Simulation summary

Calculations on the gas-phase abstraction NbF5 + H → NbF4 + HF with ωB97M-V//ωB97X-D3(BJ) (remark: this method missed its lab check on activation energies) yield an activation enthalpy at 298 K (from separated reactants, doublet path) of 59.5 kJ/mol.
Calculations on the gas-phase reaction NbH(NMe2)4 → Nb(NMe2)3 + HNMe2 with ωB97M(2)//PBE0-D3(BJ) (remark: not checked against measurements; the saddle lies below the separated products; the products need a change of spin) yield an activation enthalpy at 298 K (one step) of 153.9 kJ/mol.